With PET-MAD-S 1.6 (machine-learned potential), we obtain for AgAuSn (space group R-3m) a bulk modulus of 64 GPa.
Calculations on beta-BaHfP2O8 with HSE06 hybrid DFT yield a calculated smallest direct gap of 6.411 eV.
With SevenNet-0 (machine-learned potential), we obtain for InAl4BP6 (space group P3m1) (remark: without LO-TO splitting) a highest zone-center phonon of 523 cm⁻¹.
Calculations on ZrAg5O3 (space group P31m) with DFT (PBEsol) yield a formation energy of -0.8 eV per atom.
Calculations on BeCd3SeTe3 (space group R3m) with r2SCAN meta-GGA yield a lowest optical phonon at the zone centre (negative if imaginary) of 22.17 cm⁻¹.
Calculations on Cs2SiCl5Br (space group I4mm) with PBEsol+D3 yield a volume of 29 Å³ per atom.
Calculations on InAl2B2N5 (space group Imm2) (-1.5% axial strain in the [001] direction) with r2SCAN meta-GGA yield a volume of 9 Å³ per atom.
Calculations on B12SiC (space group R3m) with BEEF-vdW yield a density of states within about 0.4 eV of the Fermi level of 0.207 states/eV per atom and a highest zone-centre vibration of the computed cell of 1079 cm⁻¹.
Calculations on Pt3SeS3Te2 (space group P3m1) with MS-PBEl yield a density of states within about 0.2 eV of the Fermi level of 0.326 states/eV per atom.
Experimentally, Ga0.75In0.25Sb (alloy, F-43m) has a band gap of 0.5 eV (polycrystal, 300 K, electrical and optical). With HSE12, we obtain for InGa3Sb4 (space group P3m1) a calculated smallest direct gap of 0.516 eV.
In the lab, unstrained YSi2 (phase not stated) shows a band gap of 0 eV (metallic, no gap). With HSE06 hybrid DFT, we obtain for ThSi2-type YSi2 (space group I4_1/amd) (+3% strain along the [100] axis, no transverse cell relaxation) a calculated band gap of 0.0 eV.
With DFT (PBEsol), we obtain for MgIn2 (space group Cmmm) a longitudinal speed of sound in a polycrystal of 3.148 km/s, a transverse speed of sound in a polycrystal of 1.347 km/s and an elastic Debye temperature of 158.3 K.